Calculated properties

According to HSE06 hybrid DFT, AlBAs2 (R3m) (+1.6% biaxial strain in the (0001) plane, other dimensions held) has a computed smallest direct gap of 1.172 eV.

According to DFT (PBEsol), SrI2 (Fm-3m) has a computed smallest direct gap of 2.945 eV.